According to PBEsol, Pd3PtS8 (space group C2/m, No. 12) (remark: doubtful: the cell and its end members may not have kept one structure) has a formation energy referenced to the Pnnm phases of PtS2 and PdS2 of 9.559 meV atom⁻¹.